Calculated properties

## bare RuAl(110) surface, surface Al atom (bonded to 6 Ru and 4 Al, and to Cl of the adsorbate; level with the adsorbate-free surface's top heavy atom) beside reacted BCl3 (split into BCl2 (on Ru) and Cl (on Al and Ru)), coverage 1.00 per nm²
r2SCAN+rVV10 results
remark: other products may be lower
shortest Al–Ru bond length: 2.51 Å
maximum bond distance r_max(Al–Ru): 2.65 Å
min. Al-Al bond distance: 2.88 Å
longest Al-Al bond distance: 2.99 Å
interatomic distance of the Al-Cl bond (substrate to adsorbate): 2.44 Å